Relaxed structures from a DFT study of these cases:
- B on Si's site with added H near the interface of pseudomorphic Si0.75Ge0.25 on Si(001)
- B on Si's site near the interface of pseudomorphic Si0.75Ge0.25 on Si(001)

They can include metastable forms and reference structures, such as a clean host or a free molecule. Learned potentials proposed many of the starting structures, and made any amorphous part.

A periodic cell (BGe30HSi209), relaxed in r2SCAN:
241
Lattice="12.174 0 0 0 12.174 0 0 0 32.9198" pbc="T T T"
Si 7.907 0.608 0.677
Si 11.553 1.86 0.686
Si 3.026 3.038 0.704
Si 6.668 4.291 0.679
Ge 10.331 5.485 0.706
Si 1.818 6.69 0.703
Si 5.46 7.931 0.698
Ge 9.112 9.141 0.706
Ge 0.619 10.315 0.686
Si 4.263 11.569 0.704
Si 6.094 6.113 2.048
Ge 0.003 0.031 2.082
Si 3.65 1.219 2.072
Ge 7.299 2.449 2.076
Si 10.956 3.64 2.098
Si 2.396 4.856 2.056
Si 9.74 7.316 2.115
Si 1.22 8.486 2.104
Si 4.848 9.743 2.081
Si 8.464 10.986 2.079
Ge 4.239 5.501 3.434
Si 7.9 6.713 3.432
Si 1.855 0.614 3.462
Si 5.46 1.802 3.456
Si 9.152 3.034 3.472
Si 0.591 4.279 3.455
Si 11.571 7.899 3.473
Si 3.031 9.14 3.462
Si 6.663 10.358 3.455
Ge 10.297 11.572 3.492
Si 6.079 0.007 4.836
Si 3.603 7.322 4.838
Si 7.286 8.521 4.787
Si 10.963 9.714 4.827
Si 2.456 10.977 4.822
Si 9.711 1.247 4.889
Ge 1.2 2.438 4.864
Ge 4.86 3.63 4.872
Ge 8.522 4.882 4.85
Si 12.168 6.081 4.854
Si 7.879 0.642 6.221
Si 10.372 5.467 6.25
Si 1.813 6.685 6.223
Ge 5.471 7.887 6.203
Ge 9.126 9.082 6.201
Ge 0.61 10.369 6.222
Si 4.252 11.617 6.199
Si 11.526 1.827 6.267
Si 3.021 3.052 6.281
Si 6.697 4.255 6.261
Si 12.164 0.029 7.642
Si 3.647 1.227 7.619
Si 7.295 2.441 7.619
Si 10.949 3.652 7.638
Si 2.42 4.879 7.623
Si 6.072 6.055 7.625
Si 9.713 7.251 7.618
Si 1.2 8.5 7.583
Ge 4.873 9.787 7.599
Ge 8.529 10.977 7.613
Si 1.824 0.63 8.99
Si 5.468 1.853 8.98
Si 9.117 3.031 8.998
Si 0.605 4.266 9.002
Si 4.253 5.445 8.989
Si 7.896 6.65 8.977
Ge 11.546 7.915 9.003
Ge 2.998 9.144 9
Si 6.701 10.354 9.002
Si 10.366 11.575 9.023
Ge 6.108 0.026 10.378
Si 9.723 1.212 10.37
Si 1.244 2.452 10.362
Si 4.859 3.644 10.383
Si 8.478 4.844 10.357
Si 0.017 6.075 10.386
Ge 3.65 7.269 10.409
Ge 7.306 8.503 10.38
Si 10.943 9.761 10.411
Si 2.37 10.985 10.374
Ge 11.581 1.797 11.748
Ge 10.313 5.506 11.739
Si 7.942 0.626 11.79
Si 3.039 3.05 11.76
Si 6.68 4.254 11.757
Si 1.801 6.671 11.794
Si 5.489 7.87 11.797
Si 9.129 9.159 11.783
Si 0.599 10.341 11.77
Ge 4.213 11.576 11.764
Si 7.314 2.45 13.132
Si 2.441 4.86 13.149
Si 9.69 7.335 13.144
Si 1.23 8.523 13.126
Si 3.606 1.236 13.152
Ge 10.947 3.657 13.182
Si 6.085 6.058 13.164
Ge 4.872 9.71 13.185
Si 8.522 10.971 13.159
Si 0.002 12.134 13.165
Si 1.82 0.569 14.521
Ge 5.471 1.823 14.532
Si 9.083 3.068 14.546
Si 0.643 4.251 14.524
Si 4.253 5.469 14.534
Si 7.898 6.698 14.531
Ge 11.546 7.944 14.513
Si 10.348 11.558 14.525
Si 3.012 9.101 14.553
Si 6.723 10.355 14.554
Ge 9.716 1.222 15.924
Ge 1.22 2.41 15.922
Si 4.858 3.668 15.929
Si 8.501 4.885 15.915
Ge 0.019 6.068 15.925
Si 3.647 7.289 15.909
Si 7.307 8.52 15.907
Si 10.94 9.771 15.928
Si 2.423 10.937 15.905
Si 6.083 12.147 15.933
Si 7.881 0.586 17.318
Si 11.555 1.831 17.332
Si 3.062 3.034 17.311
Si 6.68 4.267 17.286
Si 10.329 5.455 17.285
Si 1.854 6.701 17.314
Si 5.475 7.913 17.265
Si 9.124 9.128 17.282
Si 0.601 10.354 17.285
Si 4.243 11.551 17.274
Si 6.064 6.092 18.647
Si 9.76 7.297 18.625
Si 4.858 9.73 18.636
Si 3.641 1.19 18.664
Si 7.289 2.434 18.651
Si 10.952 3.664 18.679
Si 2.425 4.856 18.659
Si 1.213 8.53 18.659
Si 8.525 10.94 18.674
Si 12.166 12.167 18.667
Si 1.811 0.585 20.041
Si 5.467 1.817 20.015
Si 9.121 3.027 20.015
Si 0.606 4.287 20.046
Si 4.235 5.475 20.023
Si 7.935 6.66 19.962
Si 11.56 7.909 20.021
Si 3.042 9.15 20.018
Si 6.676 10.338 20.005
Si 10.362 11.536 20.043
Si 7.363 8.496 21.304
Si 9.738 1.203 21.374
Si 1.204 2.435 21.373
Si 4.854 3.648 21.375
Si 8.526 4.859 21.367
Si 0.029 6.127 21.422
Si 3.536 7.292 21.382
Si 10.996 9.722 21.423
Si 2.376 10.921 21.429
Si 6.083 12.168 21.38
Si 5.555 7.63 22.507
Si 7.91 0.597 22.732
Si 11.568 1.79 22.737
Si 3.006 3.11 22.732
Si 6.699 4.233 22.72
Si 10.352 5.473 22.726
Si 9.134 9.106 22.735
Si 4.208 11.652 22.718
Si 1.732 6.91 22.898
Si 0.656 10.145 22.887
H 5.353 8.985 23.303
Si 3.604 1.288 24.103
Si 7.303 2.42 24.095
Si 10.963 3.638 24.085
Si 2.397 4.955 24.075
Si 6.115 6.037 24.123
Si 9.81 7.312 24.099
B 1.191 8.531 24.083
Si 8.497 10.94 24.086
Si 12.172 12.106 24.073
Si 4.676 10.012 24.324
Si 11.758 7.985 25.294
Si 2.768 9.055 25.325
Si 5.46 1.844 25.448
Si 9.129 3.049 25.446
Si 4.235 5.492 25.449
Si 7.956 6.719 25.442
Si 10.334 11.559 25.449
Si 1.787 0.614 25.45
Si 0.605 4.279 25.45
Si 6.683 10.384 25.502
Si 6.07 0.04 26.841
Si 9.73 1.221 26.806
Si 1.202 2.448 26.806
Si 4.857 3.669 26.808
Si 8.516 4.878 26.806
Si 12.172 6.146 26.752
Si 3.607 7.346 26.759
Si 7.291 8.521 26.811
Si 10.982 9.707 26.75
Si 2.402 10.932 26.766
Si 10.355 5.509 28.134
Si 1.814 6.7 28.147
Si 5.44 7.926 28.136
Si 9.147 9.132 28.134
Si 4.226 11.553 28.148
Si 7.91 0.63 28.18
Si 11.554 1.841 28.168
Si 3.032 3.05 28.164
Si 6.684 4.273 28.164
Si 0.587 10.358 28.154
Si 12.167 0.01 29.52
Si 3.633 1.216 29.516
Si 7.29 2.451 29.535
Si 10.949 3.68 29.514
Si 2.425 4.882 29.518
Si 6.053 6.101 29.508
Si 9.723 7.31 29.511
Si 1.211 8.531 29.511
Si 4.86 9.742 29.513
Si 8.525 10.958 29.509
Si 1.814 0.615 30.888
Si 5.459 1.827 30.887
Si 9.121 3.062 30.882
Si 0.604 4.274 30.881
Si 4.242 5.486 30.889
Si 7.885 6.71 30.864
Si 11.554 7.917 30.865
Si 3.039 9.13 30.878
Si 6.689 10.353 30.869
Si 10.342 11.58 30.878
Si 6.081 0 32.244
Si 9.733 1.231 32.246
Si 1.207 2.446 32.246
Si 8.48 4.882 32.228
Si 0.007 6.106 32.237
Si 7.265 8.523 32.232
Si 10.945 9.742 32.214
Si 2.462 10.965 32.233
Si 4.843 3.656 32.252
Si 3.638 7.311 32.259

A periodic cell (BGe30HSi209, charge -1, net moment 1 μB), relaxed in r2SCAN:
241
Lattice="12.174 0 0 0 12.174 0 0 0 32.9198" pbc="T T T"
Si 7.901 0.602 0.683
Si 11.552 1.849 0.69
Si 3.028 3.031 0.703
Si 6.668 4.282 0.678
Ge 10.327 5.475 0.706
Si 1.818 6.683 0.706
Si 5.46 7.925 0.7
Ge 9.109 9.133 0.709
Ge 0.618 10.308 0.687
Si 4.262 11.562 0.707
Si 6.096 6.105 2.047
Ge 0.003 0.023 2.088
Si 3.652 1.214 2.075
Ge 7.298 2.444 2.08
Si 10.957 3.633 2.099
Si 2.398 4.849 2.058
Si 9.739 7.308 2.117
Si 1.221 8.479 2.106
Si 4.849 9.737 2.083
Si 8.463 10.979 2.083
Ge 4.241 5.496 3.436
Si 7.901 6.708 3.435
Si 1.857 0.61 3.465
Si 5.46 1.798 3.46
Si 9.154 3.029 3.474
Si 0.593 4.275 3.456
Si 11.571 7.894 3.475
Si 3.032 9.136 3.465
Si 6.663 10.353 3.459
Ge 10.297 11.566 3.496
Si 6.082 0.004 4.839
Si 3.606 7.319 4.841
Si 7.289 8.516 4.79
Si 10.966 9.709 4.829
Si 2.46 10.974 4.825
Si 9.714 1.243 4.892
Ge 1.204 2.435 4.867
Ge 4.863 3.627 4.877
Ge 8.525 4.878 4.853
Si 12.172 6.077 4.856
Si 7.883 0.64 6.224
Si 1.817 6.683 6.226
Ge 5.475 7.885 6.207
Ge 9.129 9.079 6.205
Ge 0.614 10.367 6.224
Si 4.256 11.615 6.203
Si 11.53 1.826 6.27
Si 3.025 3.05 6.284
Si 6.702 4.253 6.265
Si 10.376 5.465 6.253
Si 12.17 0.029 7.645
Si 3.653 1.226 7.622
Si 7.301 2.439 7.623
Si 10.955 3.651 7.641
Si 2.426 4.878 7.627
Si 6.078 6.054 7.628
Si 9.719 7.249 7.623
Si 1.206 8.499 7.586
Ge 4.879 9.786 7.603
Ge 8.535 10.976 7.617
Si 1.831 0.631 8.994
Si 5.475 1.854 8.984
Si 9.123 3.032 9.001
Si 0.611 4.267 9.005
Si 4.26 5.446 8.993
Si 7.902 6.65 8.981
Ge 11.553 7.916 9.007
Ge 3.004 9.144 9.004
Si 6.708 10.355 9.006
Si 10.373 11.577 9.027
Ge 6.117 0.028 10.383
Si 9.731 1.214 10.374
Si 1.252 2.454 10.365
Si 4.867 3.646 10.387
Si 8.486 4.845 10.361
Si 0.025 6.077 10.389
Ge 3.659 7.27 10.413
Ge 7.314 8.505 10.385
Si 10.953 9.764 10.415
Si 2.378 10.988 10.379
Ge 10.321 5.51 11.742
Si 7.951 0.63 11.795
Ge 11.59 1.8 11.752
Si 3.048 3.054 11.765
Si 6.689 4.257 11.761
Si 1.81 6.674 11.797
Si 5.498 7.874 11.802
Si 9.139 9.164 11.786
Si 0.609 10.345 11.774
Ge 4.222 11.58 11.77
Si 7.324 2.455 13.137
Si 9.701 7.34 13.146
Si 1.242 8.526 13.13
Si 3.616 1.242 13.159
Ge 10.957 3.662 13.186
Si 2.451 4.864 13.155
Si 6.096 6.062 13.167
Ge 4.883 9.713 13.19
Si 8.533 10.975 13.163
Si 0.014 12.138 13.169
Si 1.831 0.576 14.528
Ge 5.481 1.83 14.54
Si 0.653 4.258 14.529
Si 4.264 5.474 14.538
Si 7.91 6.707 14.532
Ge 11.559 7.948 14.516
Si 10.36 11.563 14.528
Si 9.094 3.077 14.55
Si 3.023 9.106 14.559
Si 6.734 10.36 14.559
Ge 9.731 1.23 15.926
Ge 1.234 2.42 15.931
Si 4.87 3.678 15.939
Si 8.514 4.897 15.918
Ge 0.03 6.074 15.931
Si 3.661 7.295 15.915
Si 7.318 8.526 15.913
Si 10.955 9.775 15.93
Si 2.436 10.943 15.91
Si 6.095 12.153 15.938
Si 7.896 0.595 17.318
Si 11.569 1.838 17.338
Si 3.075 3.048 17.324
Si 6.695 4.29 17.289
Si 10.339 5.467 17.294
Si 1.868 6.705 17.318
Si 5.487 7.921 17.274
Si 9.14 9.132 17.282
Si 0.615 10.358 17.288
Si 4.257 11.557 17.281
Si 7.311 2.455 18.637
Si 9.762 7.306 18.638
Si 4.872 9.738 18.644
Si 3.656 1.198 18.668
Si 10.966 3.673 18.683
Si 2.447 4.873 18.677
Si 6.075 6.106 18.664
Si 1.229 8.533 18.66
Si 8.544 10.947 18.667
Si 0.01 12.172 18.67
Si 1.828 0.584 20.05
Si 5.49 1.852 19.997
Si 9.132 3.044 20.017
Si 0.623 4.293 20.05
Si 7.935 6.693 19.986
Si 11.576 7.91 20.019
Si 3.054 9.141 20.024
Si 6.703 10.348 20
Si 10.377 11.541 20.044
Si 4.247 5.509 20.054
Si 6.116 0.028 21.339
Si 7.341 8.518 21.34
Si 9.753 1.214 21.37
Si 1.222 2.437 21.375
Si 4.867 3.664 21.379
Si 8.528 4.874 21.37
Si 0.04 6.129 21.425
Si 3.588 7.328 21.43
Si 11.02 9.723 21.419
Si 2.399 10.912 21.43
Si 7.926 0.612 22.728
Si 11.584 1.791 22.734
Si 3.029 3.087 22.736
Si 6.699 4.27 22.731
Si 10.359 5.475 22.725
Si 5.518 7.881 22.667
Si 9.152 9.117 22.722
Si 4.267 11.639 22.669
Si 1.748 6.902 22.895
Si 0.673 10.142 22.892
Si 5.153 9.843 23.863
Si 3.645 1.245 24.093
Si 7.311 2.438 24.084
Si 10.97 3.637 24.084
Si 2.405 4.939 24.075
Si 6.098 6.097 24.098
Si 9.785 7.308 24.093
B 1.146 8.501 24.088
Si 8.569 10.962 24.077
Si 0.028 12.109 24.07
H 3.893 9.428 24.741
Si 11.722 7.964 25.305
Si 1.814 0.607 25.44
Si 5.479 1.836 25.441
Si 9.137 3.043 25.444
Si 4.246 5.485 25.437
Si 7.94 6.702 25.44
Si 0.612 4.268 25.451
Si 2.52 8.967 25.5
Si 6.765 10.371 25.458
Si 10.38 11.569 25.455
Si 6.071 0.004 26.802
Si 9.735 1.216 26.806
Si 1.209 2.434 26.802
Si 4.86 3.659 26.8
Si 8.515 4.868 26.803
Si 12.165 6.127 26.758
Si 3.579 7.293 26.793
Si 7.298 8.51 26.801
Si 10.976 9.7 26.759
Si 2.364 10.933 26.796
Si 10.349 5.494 28.138
Si 5.436 7.926 28.124
Si 9.139 9.124 28.14
Si 4.231 11.529 28.133
Si 7.9 0.608 28.162
Si 11.557 1.832 28.169
Si 3.036 3.039 28.16
Si 6.683 4.261 28.159
Si 1.791 6.669 28.177
Si 0.563 10.353 28.182
Si 12.151 0.008 29.54
Si 3.635 1.198 29.503
Si 7.287 2.432 29.523
Si 10.95 3.667 29.518
Si 2.418 4.855 29.536
Si 6.051 6.095 29.497
Si 9.723 7.301 29.513
Si 1.205 8.52 29.523
Si 4.857 9.73 29.514
Si 8.52 10.951 29.51
Si 1.816 0.605 30.887
Si 5.457 1.814 30.881
Si 9.116 3.047 30.877
Si 0.598 4.256 30.896
Si 4.243 5.478 30.888
Si 7.881 6.702 30.861
Si 11.55 7.907 30.875
Si 3.038 9.121 30.883
Si 6.686 10.345 30.869
Si 10.329 11.576 30.89
Si 4.845 3.645 32.248
Si 8.477 4.871 32.222
Si 0.006 6.096 32.243
Si 7.264 8.514 32.232
Si 10.941 9.735 32.218
Si 2.462 10.957 32.235
Si 6.079 12.166 32.245
Si 9.726 1.225 32.255
Si 1.207 2.429 32.253
Si 3.638 7.301 32.261

A periodic cell (BGe30HSi209), relaxed in HSE06:
241
Lattice="12.174 0 0 0 12.174 0 0 0 32.9198" pbc="T T T"
Si 7.917 0.593 0.677
Si 11.566 1.846 0.687
Si 3.04 3.023 0.704
Si 6.681 4.278 0.678
Ge 10.343 5.468 0.707
Si 1.831 6.677 0.703
Si 5.471 7.92 0.698
Ge 9.121 9.128 0.706
Ge 0.633 10.3 0.685
Si 4.276 11.556 0.705
Si 6.108 6.102 2.045
Ge 0.015 0.018 2.084
Si 3.664 1.207 2.072
Ge 7.313 2.437 2.076
Si 10.971 3.626 2.1
Si 2.408 4.843 2.054
Si 9.753 7.304 2.116
Si 1.233 8.471 2.105
Si 4.859 9.732 2.082
Si 8.472 10.974 2.081
Ge 4.25 5.493 3.433
Si 7.911 6.705 3.431
Si 1.869 0.606 3.463
Si 5.471 1.792 3.457
Si 9.166 3.024 3.474
Si 0.604 4.271 3.455
Si 11.583 7.889 3.473
Si 3.042 9.132 3.462
Si 6.67 10.35 3.457
Ge 10.306 11.564 3.494
Si 6.09 0 4.837
Si 3.611 7.316 4.838
Si 7.295 8.512 4.785
Si 10.975 9.704 4.827
Si 2.47 10.971 4.822
Si 9.721 1.242 4.894
Ge 1.211 2.431 4.867
Ge 4.87 3.622 4.875
Ge 8.534 4.875 4.851
Si 0.006 6.073 4.855
Si 7.886 0.641 6.223
Si 1.823 6.68 6.224
Ge 5.48 7.882 6.204
Ge 9.135 9.076 6.202
Ge 0.621 10.368 6.222
Si 4.262 11.617 6.2
Si 11.534 1.824 6.273
Si 3.03 3.048 6.286
Si 6.708 4.25 6.264
Si 10.384 5.462 6.252
Si 0 0.028 7.646
Si 3.656 1.225 7.622
Si 7.304 2.439 7.623
Si 10.958 3.65 7.642
Si 2.428 4.877 7.626
Si 6.08 6.05 7.627
Si 9.722 7.245 7.621
Si 1.209 8.497 7.583
Ge 4.882 9.787 7.6
Ge 8.541 10.975 7.614
Si 1.833 0.633 8.993
Si 5.476 1.857 8.983
Si 9.125 3.031 9
Si 0.613 4.268 9.004
Si 4.261 5.444 8.991
Si 7.903 6.647 8.978
Ge 11.554 7.917 9.006
Ge 3.005 9.146 9.003
Si 6.712 10.357 9.005
Si 10.376 11.577 9.029
Ge 6.117 0.031 10.383
Si 9.73 1.214 10.373
Si 1.252 2.456 10.363
Si 4.865 3.647 10.386
Si 8.483 4.844 10.358
Si 0.025 6.077 10.389
Ge 3.659 7.269 10.413
Ge 7.316 8.505 10.382
Si 10.952 9.765 10.418
Si 2.374 10.99 10.379
Ge 10.316 5.514 11.74
Si 7.951 0.633 11.796
Ge 11.588 1.801 11.753
Si 3.043 3.06 11.764
Si 6.685 4.26 11.759
Si 1.807 6.676 11.799
Si 5.499 7.875 11.801
Si 9.136 9.167 11.787
Si 0.606 10.347 11.776
Ge 4.219 11.583 11.769
Si 7.319 2.46 13.135
Si 9.693 7.343 13.149
Si 1.238 8.529 13.13
Si 3.607 1.247 13.155
Ge 10.951 3.666 13.186
Si 2.446 4.869 13.156
Si 6.094 6.065 13.166
Ge 4.879 9.715 13.191
Si 8.529 10.978 13.164
Si 0.009 12.138 13.172
Si 1.825 0.579 14.527
Ge 5.471 1.838 14.535
Si 0.646 4.265 14.53
Si 4.261 5.485 14.533
Si 7.902 6.708 14.538
Ge 11.552 7.953 14.518
Si 10.352 11.566 14.53
Si 9.084 3.085 14.551
Si 3.017 9.11 14.56
Si 6.731 10.363 14.561
Ge 9.716 1.235 15.924
Ge 1.229 2.426 15.927
Si 4.869 3.692 15.93
Si 8.503 4.898 15.926
Ge 0.016 6.079 15.939
Si 3.656 7.3 15.915
Si 7.311 8.528 15.915
Si 10.942 9.779 15.933
Si 2.43 10.947 15.909
Si 6.079 12.157 15.931
Si 7.871 0.607 17.31
Si 11.555 1.852 17.33
Si 3.074 3.07 17.309
Si 6.683 4.29 17.299
Si 10.322 5.473 17.306
Si 1.862 6.709 17.317
Si 5.48 7.923 17.276
Si 9.129 9.135 17.289
Si 0.605 10.366 17.282
Si 4.249 11.558 17.282
Si 3.667 1.227 18.642
Si 12.17 0.011 18.652
Si 7.291 2.451 18.654
Si 10.954 3.677 18.689
Si 2.443 4.881 18.678
Si 6.067 6.11 18.669
Si 9.737 7.31 18.657
Si 1.219 8.541 18.651
Si 4.864 9.738 18.652
Si 8.501 10.956 18.651
Si 1.825 0.645 19.994
Si 5.475 1.835 20.023
Si 9.117 3.053 20.02
Si 0.614 4.307 20.046
Si 7.907 6.706 20.017
Si 11.576 7.904 20.012
Si 3.043 9.123 20.021
Si 6.687 10.345 20.022
Si 10.331 11.586 19.997
Si 4.243 5.508 20.053
Si 10.906 9.734 21.336
Si 2.475 10.992 21.336
Si 6.082 0.001 21.378
Si 9.725 1.224 21.375
Si 1.219 2.457 21.374
Si 4.867 3.664 21.382
Si 8.516 4.879 21.378
Si 0.034 6.131 21.438
Si 3.605 7.319 21.44
Si 7.3 8.522 21.384
Si 0.538 10.555 22.579
Si 7.907 0.605 22.738
Si 11.555 1.854 22.72
Si 3.039 3.064 22.739
Si 6.696 4.266 22.74
Si 10.347 5.491 22.729
Si 5.473 7.917 22.74
Si 9.125 9.121 22.751
Si 4.263 11.567 22.753
Si 1.788 6.818 22.896
H 0.961 9.307 23.502
Si 12.145 0.05 24.119
Si 3.644 1.229 24.093
Si 7.304 2.434 24.094
Si 10.959 3.67 24.097
Si 2.438 4.891 24.102
Si 6.106 6.095 24.1
Si 9.813 7.318 24.11
Si 4.799 9.707 24.108
Si 8.495 10.947 24.097
B 1.3 8.275 24.277
Si 7.955 6.701 25.445
Si 11.75 7.917 25.362
Si 2.892 9.023 25.361
Si 6.655 10.325 25.447
Si 1.833 0.592 25.459
Si 5.478 1.816 25.452
Si 9.135 3.035 25.45
Si 0.623 4.251 25.46
Si 4.277 5.469 25.458
Si 10.329 11.541 25.46
Si 9.74 1.207 26.814
Si 1.219 2.42 26.815
Si 4.876 3.64 26.811
Si 8.527 4.863 26.808
Si 0.014 6.09 26.799
Si 3.643 7.299 26.793
Si 7.311 8.512 26.804
Si 11.005 9.692 26.765
Si 2.421 10.889 26.762
Si 6.08 12.158 26.806
Si 5.475 7.902 28.148
Si 9.159 9.117 28.135
Si 4.241 11.532 28.138
Si 7.908 0.595 28.164
Si 11.568 1.818 28.174
Si 3.049 3.032 28.169
Si 6.699 4.249 28.168
Si 10.357 5.475 28.156
Si 1.836 6.678 28.169
Si 0.611 10.341 28.16
Si 3.649 1.192 29.513
Si 7.302 2.42 29.527
Si 10.961 3.651 29.528
Si 2.441 4.858 29.53
Si 6.075 6.077 29.517
Si 9.737 7.295 29.514
Si 1.225 8.513 29.519
Si 4.875 9.723 29.51
Si 8.539 10.941 29.509
Si 0.008 12.163 29.525
Si 1.831 0.598 30.888
Si 5.472 1.808 30.885
Si 9.129 3.033 30.883
Si 0.618 4.254 30.889
Si 4.26 5.468 30.895
Si 7.902 6.691 30.869
Si 11.567 7.9 30.868
Si 3.057 9.114 30.88
Si 6.701 10.338 30.867
Si 10.354 11.564 30.878
Si 1.223 2.427 32.249
Si 8.495 4.861 32.226
Si 0.021 6.09 32.238
Si 7.276 8.507 32.23
Si 10.956 9.726 32.213
Si 2.479 10.949 32.233
Si 6.094 12.158 32.243
Si 9.747 1.211 32.25
Si 4.858 3.638 32.252
Si 3.652 7.295 32.26
